the CH2NH* fragmentation step giving CH2* + NH* on a HfN(100) slab with an Hf/N mixed termination was studied in harmonic transition-state theory on r2SCAN+rVV10//rev-vdW-DF2 (remark: the same calculation in rev-vdW-DF2 missed its lab check on barriers; the program warned about an electronic state), where its decadic logarithm of the forward rate coefficient in s⁻¹ at 200 °C equals -0.4, its decadic logarithm of the forward rate coefficient in s⁻¹ at 300 °C equals 2.1, its decadic logarithm of the forward rate coefficient in s⁻¹ at 400 °C equals 3.8, its log10 of the reverse rate coefficient in s⁻¹ per surface site at 300 °C, for unit coverages of the reacting species equals 3.4 and its log₁₀ of the surface reaction probability per collision from the gas phase at 300 °C equals 0.0. the reaction Mo(C6H6)* + O* → Mo* + cyclo[CH(O)CHCHCHCHCH]* on Mo(321) was studied in harmonic transition-state theory on RPBE//rev-vdW-DF2 (remark: the barrier may be far too high, as the path may not begin at the reactant's lowest pose; only an estimate, as no saddle converged), where its log10 k_fwd (s⁻¹ per site, unit coverages) at 200 °C equals -14.0, its log10 k_fwd (s⁻¹ per site, unit coverages) at 300 °C equals -9.1, its log10 k_fwd (s⁻¹ per site, unit coverages) at 400 °C equals -5.8 and its log10 of the reverse rate coefficient in s⁻¹ per surface site at 300 °C, for unit coverages of the reacting species equals 5.2. the reaction Ru(dmbd)(CO)3* + O* → Ru(dmbd)(CO)2* + CO2* on Ru(0001) (dmbd: 2,3-dimethylbutadiene) was studied in harmonic transition-state theory on r2SCAN+rVV10//rev-vdW-DF2 (remark: the same calculation in rev-vdW-DF2 missed its lab check on barriers; a ligand is bound by another atom than usual; only an estimate, as no saddle converged), where its log10 k_fwd (s⁻¹ per site, unit coverages) at 200 °C equals -7.9, its log10 k_fwd (s⁻¹ per site, unit coverages) at 300 °C equals -4.1 and its log10 k_fwd (s⁻¹ per site, unit coverages) at 400 °C equals -1.4. Within harmonic transition-state theory on RPBE//rev-vdW-DF2, the reaction Mo(C6H6)2* → Mo(cyclo[CCHCHCHCHCH])(C6H6)* + H* on Si-terminated hexagonal MoSi2(10-11) is found to have a decadic logarithm of the forward rate coefficient in s⁻¹ at 200 °C of -5.9, a decadic logarithm of the forward rate coefficient in s⁻¹ at 300 °C of -2.7, a decadic logarithm of the forward rate coefficient in s⁻¹ at 400 °C of -0.5, a log10 of the reverse rate coefficient in s⁻¹ per surface site at 300 °C, for unit coverages of the reacting species of -10.4 and a log₁₀ of the surface reaction probability per collision from the gas phase at 300 °C of -17.8.